Simulation summary

gaseous PdOCl, name: chlorooxopalladium | ωB97M-V//ωB97X-D3(BJ) (remark: not checked against measurements; spin-contaminated) | ionisation energy (vertical) 10.65 eV | adiabatic ionization energy (AIE) 10.61 eV
gaseous ZrCl4, name: zirconium tetrachloride | CCSD(T)//ωB97X-D3(BJ) | ionisation energy (vertical) 12.01 eV
gaseous GeCl2(SMe2), name: dichloro(dimethyl sulfide)germanium | ωB97M-V//ωB97X-D3(BJ) (remark: not checked against measurements) | ionisation energy (vertical) 8.94 eV | adiabatic ionization energy (AIE) 8.40 eV | adiabatic electron affinity (optimised anion fragmented but still loosely held together) 0.99 eV | vertical electron detachment energy of the weakly bound anionic fragment complex 1.92 eV
gaseous YCl3(NHMe2), name: trichloro(dimethylamine)yttrium | r²SCAN-D4//ωB97X-D3(BJ) (remark: not checked against measurements) | ionisation energy (vertical) 9.96 eV | IP_ad (cation is a complex of weakly interacting fragments) 8.97 eV | adiabatic electron affinity 0.53 eV | E(neutral) − E(anion) at the anion's equilibrium geometry 1.34 eV
gaseous MoCpMe2, name: (cyclopentadienyl)dimethylmolybdenum | B2GP-PLYP-D3(BJ)//ωB97X-D3(BJ) (remark: not checked against measurements; a ground state's spin is unsure) | ionisation energy (vertical) 6.85 eV | adiabatic ionization energy (AIE) 6.13 eV | E(neutral) − E(anion) with both at the neutral equilibrium geometry 0.75 eV | adiabatic electron affinity 0.85 eV | E(neutral) − E(anion) at the anion's equilibrium geometry 0.89 eV
gaseous C3H8, name: propane | CCSD(T)//ωB97X-D3(BJ) | ionisation energy (vertical) 12.12 eV | adiabatic ionization energy (AIE) 10.84 eV
gaseous Ti(iPr)Cl3, name: trichloro(isopropyl)titanium | ωB97M-V//ωB97X-D3(BJ) (remark: not checked against measurements) | ionisation energy (vertical) 9.64 eV | adiabatic ionization energy (AIE) 8.87 eV | E(neutral) − E(anion) with both at the neutral equilibrium geometry 1.82 eV | adiabatic electron affinity 2.37 eV | E(neutral) − E(anion) at the anion's equilibrium geometry 2.76 eV
gaseous ReBr3, name: rhenium tribromide | ωB97M-V//ωB97X-D3(BJ) (remark: not checked against measurements) | ionisation energy (vertical) 8.66 eV | adiabatic ionization energy (AIE) 8.11 eV | E(neutral) − E(anion) with both at the neutral equilibrium geometry 2.62 eV | adiabatic electron affinity 2.70 eV | E(neutral) − E(anion) at the anion's equilibrium geometry 3.16 eV